When rhombohedral SrPdCl$_6$ (R$\bar{3}$) is calculated with r²SCAN (remark: without LO-TO splitting), the ω$_{max}$(Γ) is 327 cm⁻¹.
When cubic MgAuSb (F$\bar{4}$3m) is calculated with PET-OMAD-S (machine-learned potential), the B$_0$ is 70 GPa.
We ran MS0 on γ''-NbNi3 (I4/mmm) and found that its average DOS within approximately ±0.4 eV of the Fermi level is 0.495 states/eV per atom.
We ran SevenNet-0 (machine-learned potential) on Ca2La2Zn (Cmcm) and found that its E$_f$ is -0.07 eV atom⁻¹.